Calculated properties

According to r²SCAN, Sn₂CoTi₆ (P6̄2m, No. 189) (remark: With all its spins parallel, the crystal lies 30 meV per spin above this order in r2SCAN, which is far less than in the model. So its spins don't follow the model, and none of these values can be relied on) has a paramagnetic Curie–Weiss temperature of -444 K. At the r2SCAN+rVV10 level, C₁₆H₂₄CoN₆O₁₂ (P1̄, No. 2) shows a paramagnetic Curie–Weiss temperature of -0.12 K.